Computed values

polar orthorhombic (Pca21) HfO2 with N on 3.12% of the anion sites and F on 3.12% of the anion sites, stress-free, Hf32O60N2F2 cell
functional: HSE06
remark: not checked against measurements
computed band-gap energy (counting any defect levels): 5.69 eV

t-phase Hf<sub>0.25</sub>Zr<sub>0.75</sub>O<sub>2</sub> (space group P42/nmc) with 6.25 cation% Ce, fully relaxed, single Zr<sub>23</sub>Hf<sub>7</sub>Ce<sub>2</sub>O<sub>64</sub> SQS
functional: r2SCAN+rVV10
remark: not checked against measurements
computed band-gap energy (counting any defect levels): 2.75 eV

anatase TiO2 with 2 Al for Ti and 1 Mo for Ti in 16 formula units, lowest arrangement found, stress-free, space group P-4m2
functional: HSE06 on r2SCAN+rVV10 geometries
remark: not checked against measurements
computed band-gap energy: 3.61 eV

(110) 180° domain wall in orthorhombic Pca21 HfO<sub>2</sub>, with the tetragonal pattern reversed and the polar layers in register
functional: r2SCAN+rVV10
remark: not checked against measurements
computed band-gap energy (of a single domain, on the supercell's k-mesh): 4.99 eV
computed band-gap energy (with the walls, on the supercell's k-mesh): 4.97 eV
valence-band edge shift with respect to the single domain: -0.02 eV
CBM shift with respect to the single domain: -0.05 eV

zinc blende Ga0.75Sc0.25N with Gd on 12.5% of the cation sites, stress-free, one quasi-random Ga30Sc12Gd6N48 cell
functional: HSE06 on r2SCAN+rVV10 geometries
remark: this method missed its lab check; 4f levels left out
computed band-gap energy (counting any defect levels): 3.27 eV

antipolar orthorhombic Pbca ZrO<sub>2</sub> with a beryllium cation fraction of 9.38% and a compensating oxygen-vacancy concentration of 4.69% of O sites, fully relaxed, single Zr<sub>29</sub>Be<sub>3</sub>O<sub>61</sub> SQS
functional: HSE06 on r2SCAN+rVV10 geometries
remark: not checked against measurements
computed band-gap energy (counting any defect levels): 5.25 eV

wurtzite AlN with In on 16.7% of the cation sites and Y on 16.7% of the cation sites, stress-free, one quasi-random Al32In8Y8N48 cell
functional: HSE06
remark: this method missed its lab check
computed band-gap energy (counting any defect levels): 3.48 eV

Yb-doped zinc-blende GaN (33.3% of cations replaced), fully relaxed, single Ga<sub>32</sub>Yb<sub>16</sub>N<sub>48</sub> SQS
functional: HSE06 on r2SCAN+rVV10 geometries
remark: this method missed its lab check; 4f levels left out
computed band-gap energy (counting any defect levels): 3.12 eV

wurtzite Al<sub>0.67</sub>Sc<sub>0.33</sub>N co-doped with Mg on 8.33% of cation sites and O on 8.33% of anion sites, fully relaxed, single Al<sub>28</sub>Sc<sub>16</sub>Mg<sub>4</sub>N<sub>44</sub>O<sub>4</sub> SQS
functional: HSE06 on r2SCAN+rVV10 geometries
remark: this method missed its lab check
computed band-gap energy (counting any defect levels): 4.34 eV

polar orthorhombic (Pca21) Hf0.25Zr0.75O2 with uncompensated vacancies on 3.12% of the O sites, stress-free, one quasi-random Zr24Hf8O62 cell
functional: HSE06 on r2SCAN+rVV10 geometries
remark: not checked against measurements
computed band-gap energy (counting any defect levels): 2.20 eV

scandium and niobium co-doped Hf<sub>0.5</sub>Zr<sub>0.5</sub>O<sub>2</sub>, antipolar orthorhombic phase (Pbca), at 12.5% and 12.5% of cation sites, respectively, fully relaxed, single Hf<sub>12</sub>Zr<sub>12</sub>Sc<sub>4</sub>Nb<sub>4</sub>O<sub>64</sub> SQS
functional: r²SCAN
remark: not checked against measurements
computed band-gap energy (counting any defect levels): 3.44 eV

perovskite SrTiO3 with 1 Zr for Ti in 4 formula units, (111) film at +2% biaxial strain, space group P1
functional: DD-PBE0 on r2SCAN+rVV10 geometries
remark: not checked against measurements; for one orientation of the dopants
computed band-gap energy: 4.16 eV

P21/c ZrO<sub>2</sub> with N substituting on 3.12% of anion sites, charge-balanced by O vacancies at 1.56% site concentration, epitaxially matched to polar-phase (111) at -2% in-plane biaxial strain, oriented to minimize its own energy, Zr<sub>32</sub>O<sub>61</sub>N<sub>2</sub> cell
functional: r2SCAN+rVV10
remark: not checked against measurements; the monoclinic phase is strongly distorted
computed band-gap energy (counting any defect levels): 3.66 eV

an antiparallel bilayer of ZrSe2 in AbC AcB stacking, at +2% biaxial strain, sites lettered from the bottom, anions in capitals
functional: HSE06 on r2SCAN+rVV10 geometries
remark: not checked against measurements
computed band-gap energy: 1.39 eV

4-layer WSe<sub>2</sub> slab with the stacking sequence AbA/BcB/CaC/BcB, registry given bottom first, anions in caps
functional: HSE06 on r2SCAN+rVV10 geometries
remark: not checked against measurements
computed band-gap energy: 1.69 eV

parallel bilayer of GaS on H-MoTe2 in AbA CaaC stacking, sites labeled bottom to top, uppercase for anions and lowercase for cations, strained to the same lattice parameter
functional: optB86b-vdW
remark: not checked against measurements
computed band-gap energy: 1.06 eV

yttrium-doped Al<sub>0.75</sub>Sc<sub>0.25</sub>N, rocksalt phase, doping level 2.08% of cation sites, fully relaxed, single Al<sub>35</sub>Sc<sub>12</sub>YN<sub>48</sub> SQS
functional: r²SCAN
remark: the same calculation in HSE06 missed its lab check
computed band-gap energy (counting any defect levels): 1.90 eV

Ge-substituted Pca2₁ ZrO<sub>2</sub>, 6.25% of cation sites, (001) epitaxial film, biaxial strain of -2%, alloy modelled by one Zr<sub>30</sub>Ge<sub>2</sub>O<sub>64</sub> SQS, spatially uniform switching via a tetragonal structure
functional: HSE06 on r2SCAN+rVV10 geometries
computed band-gap energy (at the transition state): 5.58 eV

layered hexagonal (held flat) AlN with Sc on 25% of the cation sites, clamped to the wurtzite phase's (0001) plane at -1% biaxial strain, one quasi-random Al36Sc12N48 cell
functional: HSE06 on r2SCAN+rVV10 geometries
remark: this method missed its lab check
computed band-gap energy (counting any defect levels): 2.81 eV

GaN in the zinc blende structure with beryllium occupying 18.8% of the cation sites and compensating vacancies at 6.25% of the nitrogen sites, fully relaxed, single Ga<sub>39</sub>Be<sub>9</sub>N<sub>45</sub> SQS
functional: r2SCAN+rVV10
remark: the same calculation in HSE06 missed its lab check
computed band-gap energy (counting any defect levels): 1.43 eV

rock-salt MgO with 4 Be for Mg in 16 formula units, one quasi-random cell, (001) film at 0% biaxial strain, space group P1
functional: HSE06 on r2SCAN+rVV10 geometries
remark: not checked against measurements
computed band-gap energy: 6.49 eV

rutile-type TiO<sub>2</sub>–GeO<sub>2</sub> superlattice with (100) interfaces, 5/1 cation-plane stacking, zero stress, P2/m symmetry
functional: DD-PBE0 on r2SCAN+rVV10 geometries
remark: not checked against measurements
computed band-gap energy: 2.99 eV

antipolar orthorhombic (Pbca) Hf0.5Zr0.5O2 with Lu on 12.5% of the cation sites and Ta on 12.5% of the cation sites, stress-free, one quasi-random Hf12Zr12Lu4Ta4O64 cell
functional: HSE06 on r2SCAN+rVV10 geometries
remark: not checked against measurements
computed band-gap energy (counting any defect levels): 5.12 eV

wurtzite Al0.83Sc0.17N with Gd on 16.7% of the cation sites, stress-free, one quasi-random Al32Sc8Gd8N48 cell, uniform polarization reversal through the layered hexagonal structure
functional: HSE06 on r2SCAN+rVV10 geometries
remark: 4f levels left out
computed band-gap energy (at the transition state): 2.41 eV